Computed values

formula & symmetry & case & method & remark & result \\
\hline
pseudomorphic Nb overlayer on Ir(100) & - & - & rev-vdW-DF2 & the same calculation in r2SCAN+rVV10 missed its lab check on wetting; the program warned about an electronic state & cohesive energy per atom of the first monolayer on the substrate, including film–substrate bonding, vs. free atoms (positive = bound) 7.88 eV \\
one Y atom on free-standing monolayer 1H-WS2 with two neighbouring empty S columns & - & - & r²SCAN+rVV10 & not checked against measurements; a trap on the path costs more to leave & barrier to cross the sheet from its landing position 3.66 eV \\
amorphous SiO₂ with 4.1×10¹⁴ OH/cm² & - & reaction O-H* + ZrCp(NMe2)3 → O-Zr(NMe2)3* + CpH (ZrCp(NMe2)3 = (cyclopentadienyl)tris(dimethylamido)zirconium), 1.45 nm² surface unit cell, gas-phase pressure of 10 Pa & transition-state theory on HSE06-D3(BJ)//r²SCAN+rVV10 & r2SCAN+rVV10 missed its lab check on sticking probabilities; a lower path may exist; one patch of a glass that a learned potential made; the saddle may be that of another motion; the slab has a lower form; with estimated vibrations & common logarithm of the forward reaction rate coefficient (per second, from the adsorbed state) at 250 °C -3.7 \\
methanol adsorbed on clean TiN(100) & - & non-dissociative adsorption, θ = 0.86 nm⁻² & RPBE & the same calculation in r2SCAN+rVV10 missed its lab check; the program warned about an electronic state & E_ads (negative for stable adsorption) -0.21 eV \\
removal of H₂O from gaseous TaF₅(OH₂) to leave TaF₅ & - & - & ωB97M-V//ωB97X-D3(BJ) & not checked against measurements & bond strength (BDE, 0 K) 0.92 eV \\
the 180° domain wall on (10-10) in wurtzite GaN & - & the zigzag inversion boundary IDB*, at -3% biaxial strain across the polar axis & r²SCAN+rVV10 & - & mean bond distance around Ga atoms in the domain interior 1.915 Å; ⟨d(Ga)⟩ at the DW 1.906 Å; avg. Ga bond length, DW migration TS 1.897 Å \\
reaction RuOF4(g) + (CH3)2NNH2(g) → Ru(s) + CF2O(g) + HCN(g) + 5/2 H2(g) + 1/2 N2(g) + 2 HF(g) & - & - & optB88-vdW//rev-vdW-DF2 & this method missed its lab check, putting depositions too far uphill & reaction energy (electronic) -1.19 eV; Gibbs free energy change at 200 °C for gaseous reactants and products each at 1 bar -5.10 eV; Gibbs free energy change at 300 °C for gaseous reactants and products each at 1 bar -5.77 eV; Gibbs free energy change at 400 °C for gaseous reactants and products each at 1 bar -6.45 eV \\
ethanethiol on the bare GaAs(110) surface & - & non-dissociative adsorption, θ = 0.74 nm⁻² & HSE06-D3//r²SCAN+rVV10 & the same calculation in r2SCAN+rVV10 missed its lab check & E_ads (negative for stable adsorption) -1.17 eV \\
the gas-phase ion-pair formation e⁻ + Ni(PF3)4 → Ni(PF3)3⁺ + PF3⁻ + e⁻ & - & - & PBE0-D3(BJ)//ωB97X-D3(BJ) & not checked against measurements; the double hybrid and the other functionals disagree & thermochemical threshold at 0 K 9.54 eV \\
O vacancy with 2 added Cl near the a-SiO₂/a-InGaZnO₄ interface (model 2) & - & 1.2 Å into the a-InGaZnO₄ from interface 1 & DFT-HSE06 & one site in one model & total spin magnetic moment (q = 0) 0.00 μ_B \\
Ti(NMe2)4 adsorbed on bare Cu(111) & - & non-dissociative adsorption, θ = 0.67 nm⁻² & r²SCAN+rVV10 & this method missed its lab check & E_ads (negative for stable adsorption) -1.64 eV \\
wurtzite GaN with Sc on 50% of the cation sites & - & (0001) film at -2% biaxial strain, one quasi-random Ga24Sc24N48 cell & DFT (LDA) & not checked against measurements & cell parameter a 3.291 Å; unit-cell dimension along the c axis 5.183 Å \\
CH₃NH₂(ads) → CH₂NH₂(ads) + H(ads) on the Mo(111) surface & - & - & r²SCAN+rVV10//rev-vdW-DF2 & not checked against measurements & reaction energy with each species adsorbed separately -0.43 eV \\
electron-impact fragmentation of RuH₂ gas into the cation RuH⁺ and the atomic anion H⁻ & - & - & B2GP-PLYP-D3(BJ)//ωB97X-D3(BJ) & not checked against measurements; a ground state's spin is unsure & thermochemical threshold at 0 K 10.21 eV \\
a-InGaZnO (In:Ga:Zn = 3:1:2) & - & O atom (of a hydroxyl; neighbours In at 2.14 Å (which has 6 O), In at 2.19 Å (6 O); H at 0.979 Å; 0.98 Å from the defect) at interstitial H (charge -1; as a hydroxyl; nearest metals Zn at 2.2 Å, In at 2.4 Å, In at 2.6 Å, In at 2.7 Å and Ga at 3.0 Å) & LAK ΔSCF on r²SCAN geometries & a learned potential made the glass; metals trap two of the electrons, and in HSE06 such forms are almost never as stable as charge +1; without the cell's charged background, about 0.2 eV higher per unit of positive charge & core-electron binding energy shift ΔCEBE of O 1s from the O mean in the defect-free film 0.59 eV \\
titanium disilicide & Cmcm & Al_Si, Si 4c site with nearest-neighbor Si at 2.38 Å & RPBE + defect scattering theory & not checked against measurements & Tr(Δρ_0)/(3c) (c → 0) 5.30 μΩ cm per at.% \\
bare Si(111), with adatoms and rest atoms (2×2) & - & recoil ejection of Si from the surface, kick along the outward normal to the Si atom, which has 3 Si-Si bonds to the surface and lies 0.70 Å below the highest atom, 1.54 nm² cell at 0 K & PBEsol on r²SCAN geometries & the same calculation in r2SCAN missed its lab check on differences between elements' cohesive energies & energy cost of removing a neutral silicon atom with all atomic positions fixed 6.74 eV \\
amorphous In-Ga-Zn oxide (In:Ga:Zn = 2:2:1) & - & O atom (bonded to 1 In and 2 Ga; 2.81 Å from the defect) at interstitial H (charge -1; as H on metal; nearest metals In at 1.9 Å, In at 2.0 Å, Ga at 2.6 Å, Ga at 3.1 Å and In at 3.1 Å) & DFT-r2SCAN & not checked against measurements; a learned potential made the glass; usually not the lowest form at this charge; without the cell's charged background, about 0.2 eV higher per unit of positive charge; with the core hole its sign may differ & ΔE_B(O 1s, initial state) with respect to the pristine-film O average 0.57 eV; O 1s binding energy shift in the initial-state approximation, relative to the same atom without the defect -0.13 eV \\
dissociative attachment of a free electron to CF₃CH₂CH₃ (gas phase, products CF₃CH₂CH₂⁻ and H) & - & parent molecule: 1,1,1-trifluoropropane & B2GP-PLYP-D3(BJ)//ωB97X-D3(BJ) & not checked against measurements & thermochemical threshold at 0 K 3.78 eV \\
gas-phase dissociation MoCpMe(CO) → MoCpMe + CO & - & - & ωB97M-V//ωB97X-D3(BJ) & not checked against measurements; a ground state's spin is unsure & bond strength (BDE, 0 K) 1.48 eV \\
B-Ta2O5 & C2/c & interstitial Pt & DD-RSH-CAM & a lower state may be missing; spin-orbit coupling matters here, and is left out; less sure for a partly filled d or f shell; this method missed its lab check & transition level (4+/2+) above E_v 3.19 eV; transition level (4+/2+) below E_c 2.46 eV; transition level (2+/0) above E_v 3.53 eV; transition level (2+/0) below E_c 2.12 eV \\
interstitial H near the a-Al₂O₃/a-InGaZn₄O₇ interface & - & 3.9 Å inside a-InGaZn₄O₇ from interface 2, coordinated by 1 O (q = +1) or by 1 In and 1 Zn (q = -1), E_F = E_V of a-InGaZn₄O₇, H₂ molecule reference & DFT-r2SCAN & one site in one model; its depth differs with its charge; not checked against measurements & ΔH_f (q = -1) 2.60 eV \\
amorphous In-Zn oxide (In:Zn = 2:1) & - & O atom (bonded to 1 In and 3 Zn; 3.99 Å from the defect) at interstitial H (charge -1; as a hydroxyl; nearest metals In at 2.6 Å, Zn at 2.7 Å, In at 2.7 Å, In at 2.7 Å and Zn at 2.8 Å) & DFT-r2SCAN & not checked against measurements; a learned potential made the glass; it may ionize in a larger cell; metals trap two of the electrons, and in HSE06 such forms are almost never as stable as charge +1; without the cell's charged background, about 0.2 eV higher per unit of positive charge; with the core hole its sign may differ & ΔE_B(O 1s, initial state) with respect to the pristine-film O average -0.27 eV; O 1s binding energy shift in the initial-state approximation, relative to the same atom without the defect -0.03 eV \\
the gas-phase reaction Ta(NMe2)5 + NH3 → Ta(NH2)(NMe2)4 + HNMe2 & - & - & transition-state theory on PBE0-D3(BJ) & not checked against measurements; the barrier from the reactants' complex may be much higher & log10(k′/s⁻¹), with k′ the pseudo-first-order rate constant at 100 Pa co-reactant and 200 °C -0.6; log10(k′/s⁻¹), with k′ the pseudo-first-order rate constant at 100 Pa co-reactant and 300 °C -0.2; log10(k′/s⁻¹), with k′ the pseudo-first-order rate constant at 100 Pa co-reactant and 400 °C 0.0 \\